According to r²SCAN+rVV10, magnesium cobalt sulfide (MgCoS2) (space group P21/c, No. 14) has a maximum on-site magnetic moment of 2.25 μ_B, a magnetic polarization J of 0.00 T and an energy by which FM order is favored over the best competing order of -120 meV per magnetic atom.

At the r²SCAN+rVV10 level, lanthanum iron sulfide (La2FeS4) (space group I-4m2, No. 119) shows a ρ of 4.62 g/cm^3, an energy above the convex hull of competing phases of 63 meV per atom, a cohesive energy per atom of 5.57 eV atom⁻¹ and a density of states at the Fermi energy of 0.26 per eV per atom. Experimentally, La2FeS4 (monoclinic superstructure) has a density of 4.98 g/cm³ (X-ray density, X-ray diffraction).